First-principles data

cubic Ni(111) on a trigonal Sb₂Te(0001) substrate
functional: r2SCAN+rVV10
work of separation: 1.80 J/m²
shortest distance across: 2.55 Å
contact potential: 0.559 eV

Fm-3m YSe(100) on Fm-3m TiN(100), fit 2
functional: r2SCAN+rVV10
work of separation: 1.31 J/m²
shortest distance across: 2.41 Å
contact potential: -0.266 eV

R-3m PtTe(0001) on Im-3m W(111)
functional: r2SCAN+rVV10
work of separation: 2.16 J/m²
shortest distance across: 2.61 Å
contact potential: 0.458 eV

P63/mmc Zn(0001) on Pmc21 AlInN2(110) [wurtzite (10-10)]
functional: r2SCAN+rVV10
remark: this method failed a lab check: work of separation
work of separation: 1.49 J/m²